Computed values

With PET-OMat-S (machine-learned potential), we obtain for Ti₆Si₂BC (C2/m) a bulk modulus B of 155 GPa.
Calculations on Mn₅Pt (C2/m) with DFT (PBEsol) (remark: doubtful) yield a bulk modulus B of 169 GPa.